When a Ga dangling bond (backed by three N) after O addition, near the interface of SiO2 on the polar faces of Al0.25Ga0.75N (0.6 Å into Al0.25Ga0.75N from its metal-face (0001) plane, which forms interface 1 with SiO2) is calculated with HISS (remark: one site in one model; a metastable level in HSE06; a lower structure may be missing; the passivant also bonds to other atoms; the passivant doesn't stay bonded at the defect; the defect moves or rebonds away from this site; the same calculation in HSE06 missed its lab check), the transition level above valence band of Al0.25Ga0.75N (+1/0) is 2.17 eV. When N replacing O near the interface between an Al2O3 overlayer and Al0.25Ga0.75N(0001) (a-Al2O3/Al0.25Ga0.75N(000-1) N-face, interface 2, 2.9 Å into the a-Al2O3, site bonded to 3 Al) is calculated with TASK (remark: one site in one model; a metastable level in HSE06; not converged with the cell's size; its depth differs with its charge; the same calculation in HSE06 missed its lab check), the transition level above valence band of Al0.25Ga0.75N (+2/+1) is 0.95 eV.